amorphous Hf46Al44La5Si5 oxide; r2SCAN+rVV10 (remark: a learned potential made the glass); density (d) 6.616 g/cm3; elastic modulus 146 GPa; avg. CN of cations 5.52; mean bond length ⟨d⟩ 2.007 Å; formation energy -3.49 eV/atom
germanium-antimony-tellurium glass (45 at.% Ge, 18 at.% Sb and 37 at.% Te); r2SCAN+rVV10 (remark: a learned potential made the glass); density (d) 5.604 g/cm3; elastic modulus 33.8 GPa; mean coordination 3.11; mean bond length ⟨d⟩ 2.679 Å; formation energy 0.0837 eV/atom
amorphous In35Sn35Ge30 oxide; r2SCAN+rVV10 (remark: a learned potential made the glass); density (d) 6.045 g/cm3; elastic modulus 100 GPa; avg. CN of cations 5.42; mean bond length ⟨d⟩ 2.033 Å; formation energy -1.75 eV/atom
silver-silicon-selenium glass (9 at.% Ag, 25 at.% Si and 66 at.% Se); r2SCAN+rVV10 (remark: a learned potential made the glass); density (d) 4.159 g/cm3; elastic modulus 22.0 GPa; mean coordination 2.90; mean bond length ⟨d⟩ 2.400 Å; formation energy -0.281 eV/atom
Hf-Y-O glass (cation ratio Hf:Y = 54:46); r2SCAN+rVV10 (remark: a learned potential made the glass); density (d) 7.632 g/cm3; elastic modulus 129 GPa; avg. CN of cations 6.46; mean bond length ⟨d⟩ 2.203 Å; formation energy -3.81 eV/atom
iron-cobalt-tantalum-molybdenum glass (57 at.% Fe, 21 at.% Co, 12 at.% Ta and 10 at.% Mo); DFT (r2SCAN) (remark: a learned potential made the glass); density (d) 9.762 g/cm3; mean coordination 12.7; mean bond length ⟨d⟩ 2.646 Å; formation energy 0.148 eV/atom
Hf-La-Zr-O glass (cation ratio Hf:La:Zr = 61:31:8); r2SCAN+rVV10 (remark: a learned potential made the glass); density (d) 8.021 g/cm3; elastic modulus 119 GPa; avg. CN of cations 6.52; mean bond length ⟨d⟩ 2.235 Å; formation energy -3.75 eV/atom
Ta-Al-Hf-O glass (cation ratio Ta:Al:Hf = 65:27:8); r2SCAN+rVV10 (remark: a learned potential made the glass); density (d) 6.783 g/cm3; elastic modulus 101 GPa; avg. CN of cations 5.41; mean bond length ⟨d⟩ 1.937 Å; formation energy -3.11 eV/atom